indium orthoniobate (#13), Cd_Nb, substitution level 1/4
functional: DFT-r2SCAN
lattice constant a: 4.849 Å
lattice constant b: 5.879 Å
lattice constant c: 5.252 Å
mean distance from the doped site to its 6 nearest neighbours: 2.197 Å
change in volume per atom: 3.178 %

Cs2Mg2KTlTe4 (#8)
functional: r²SCANh
remark: doubtful: it includes the strain energy of another functional's geometry
energy of mixing from CsMgTlTe2 and CsMgKTe2 in the C2/m structure: 5.153 meV/atom

Pd2NiSn4 (#166), Ga_Sn (7-fold site), substitution level 1/16
functional: DFT-r2SCAN
lattice constant a: 4.177 Å
lattice constant c: 27.72 Å
mean distance from the doped site to its 7 nearest neighbours: 2.798 Å
change in volume per atom: -1.401 %

LiTlPb2O6 (#146), In_Pb (site 2 of 2), substitution level 1/8
functional: DFT-r2SCAN
net spin moment of the cell: 1 μB
largest spin moment on one atom: 0.166 μB

Ca2La4As3N2 (#139), O_i^{×}, cell size N_atoms = 33
functional: DFT-HSE06
density of states within about 0.4 eV of the Fermi level: 0.123 states/eV per atom

ZnHfN2 (P3m1), Ge substituting for N (6-fold site), 1 in 18
functional: DD-RSH-CAM
remark: doubtful
calculated widest gap near the Fermi level: 1.095 eV
calculated gap between filled and empty levels: 1.095 eV

(110)-oriented In2SbSe surface (#123), 14.8 Å thick film
functional: r²SCAN+D4+SOC
remark: doubtful: it includes the strain energy of another functional's geometry
surface energy: 0.36 J/m²

(101)-oriented Ca3Ga2O6 surface (#139), 3.7 Å thick film
functional: DFT-r2SCAN
surface energy: 0.92 J/m²

Pd14InSb (P4/mmm)
functional: DFT-r2SCAN
lattice constant a: 5.660 Å
lattice constant c: 7.722 Å

GaAlTeSe (#156), Va_Al^{×} (site 3 of 4), vs. pure elements, 48 atoms/cell
functional: PET-OMat-S+D3(BJ) (machine-learned potential)
formation energy: 1.85 eV

(110)-oriented Nb2MoCo surface (#225), 8.8 Å thick film
functional: DFT (LDA)
remark: doubtful
work function: 4.34 eV

Ti6Ga2C (P-62m), neutral H interstitial, 27-atom cell
functional: DFT-PBEsol
density of states within about 0.4 eV of the Fermi level: 0.819 states/eV per atom

Mo2Si3C5 (#8)
functional: DFT-HSE06
density of states within about 0.4 eV of the Fermi level: 0.189 states/eV per atom

Al2Ge2O7 (P21/m), neutral Al-on-Ge antisite (site 1 of 2), 44-atom cell, from the pure elements
functional: DFT-HSE06
formation energy: -1.60 eV

ThCuAsO (P4/nmm), (100) surface, 5.9 Å film
functional: DFT-r2SCAN
surface energy: 1.51 J/m²

NaBTiO4 (#82), Cd_B, substitution level 1/5
functional: DFT-r2SCAN
net spin moment of the cell: 1 μB
largest spin moment on one atom: 0.059 μB

(10-10)-oriented Sc4IrCu2Zn surface (#166), 4.0 Å thick film
functional: DFT-r2SCAN
work function: 3.16 eV

In3Se4, ultrathin sheet
functional: r²SCAN+rVV10
density of states within about 0.4 eV of the Fermi level: 0.170 states/eV per atom

CaAl2B2O7 (R32), Sn substituting for Al, 1 in 8
functional: TASK
net spin moment of the cell: 0.997 μB
largest spin moment on one atom: 0.348 μB

InGeBr3 (#148)
functional: DFT-PBEsol
elastic constant C44: 5.67 GPa

Ga2Al3PSb2As2 (#5)
functional: MACE-MPA-0 (machine-learned potential)
longitudinal speed of sound in a polycrystal: 4.968 km/s
transverse speed of sound in a polycrystal: 2.701 km/s
elastic Debye temperature: 306.1 K

MnGaGe (#129), Hf_Mn, substitution level 1/8
functional: DFT-PBEsol
density of states within about 0.4 eV of the Fermi level: 0.511 states/eV per atom
spin polarisation near the Fermi level: -6.18 %
net spin moment of the cell: 14.53 μB
largest spin moment on one atom: 2.256 μB

Ca6PdBi2 (#189)
functional: DFT-r2SCAN
density of states within about 0.2 eV of the Fermi level: 0.636 states/eV per atom

InMnF3 (Ama2), (100) surface, 4.1 Å film
functional: DFT-HSE06
remark: not the ground state
ionization energy: 6.41 eV

Mg2NiBr6 (#12)
functional: PBE0
remark: doubtful
calculated widest gap near the Fermi level: 4.357 eV

InAlCl6 (#5)
functional: MACE-MPA-0+D3(BJ) (machine-learned potential)
remark: without LO-TO splitting
highest zone-center phonon: 351 cm⁻¹

GeSi15 (#146), Sb_Si (site 5 of 7), substitution level 1/30
functional: DFT-r2SCAN
density of states within about 0.4 eV of the Fermi level: 0.179 states/eV per atom

Rb3K5Pd4S4Se4 (#1)
functional: LAK
remark: doubtful: it includes the strain energy of another functional's geometry
formation energy: -1.08 eV per atom

Be2ZnTe3 (Cc), (010) surface, 12.2 Å film
functional: DFT (LDA)
remark: doubtful: it includes the strain energy of another functional's geometry
surface energy: 0.61 J/m²

WPt2Ni, slab cut parallel to the (100) plane, ~10 Å slab cut parallel to {110} of the tetragonal parent structure, with Pd occupying the outermost Ni sites
functional: WC
density of states within about 0.2 eV of the Fermi level: 0.711 states/eV per atom

lead diselenide (#140), As_Se, substitution level 1/16
functional: DFT-HSE06
remark: doubtful
substitution energy: 1.02 eV

HfTaSi (#139)
functional: DFT-HSE06
calculated band gap: 0.00 eV